Calculated properties

SevenNet-0 (machine-learned potential) run on YCuOTe (space group P4/nmm) finished: lowest optical-branch frequency at the BZ center (negative for an imaginary mode) = 47.91 cm⁻¹
r2SCAN meta-GGA run on W-Mn compound W3Mn (space group Cmmm) finished: lowest optical-branch frequency at the BZ center (negative for an imaginary mode) = 86.62 cm⁻¹
GGA-PBEsol run on Sc2NiAs (scandium nickel arsenide) (space group Amm2), -3% biaxial strain in the (001) plane, other dimensions held finished: lowest optical-branch frequency at the BZ center (negative for an imaginary mode) = 141.8 cm⁻¹
PET-OMat-S (machine-learned potential) run on Na2Te5 (sodium telluride) (space group C2/m) finished: lowest optical-branch frequency at the BZ center (negative for an imaginary mode) = -29.72 cm⁻¹
GGA-PBEsol run on Ti-Cr-Ru-Ir compound TiCrRu5Ir (space group Amm2), at 4 GPa finished: lowest optical-branch frequency at the BZ center (negative for an imaginary mode) = 112.7 cm⁻¹
GGA-PBEsol run on ferroelectric LiTaO3 (space group R3c), at 5 GPa finished: lowest optical-branch frequency at the BZ center (negative for an imaginary mode) = 144.1 cm⁻¹, average lattice thermal conductivity at room temperature = 8.127 W/(m K), phonon thermal conductivity κph in the plane normal to c at room temperature = 7.261 W/(m K), lattice thermal conductivity in the c direction at room temperature = 9.859 W/(m K), direction-averaged lattice contribution to the thermal conductivity at room temperature with every element isotopically pure = 8.144 W/(m K); vs experiment: LiTaO3 (R3c) at ambient pressure: thermal conductivity 4.4 W/(m K) (298 K); LiTaO3 (trigonal, R3c) at ambient pressure: thermal conductivity 4.4 W/(m K)
GGA-PBEsol run on Ag2HgSiS4 (space group I-42m) finished: lowest optical-branch frequency at the BZ center (negative for an imaginary mode) = 25.28 cm⁻¹
GGA-PBEsol run on ordered RbGa0.5Al0.5O2 (space group I-4) finished: lowest optical-branch frequency at the BZ center (negative for an imaginary mode) = 81.36 cm⁻¹, average high-frequency dielectric constant = 3.054, orientationally averaged refractive index in the long-wavelength limit = 1.748, refractive index difference ne − no = -0.017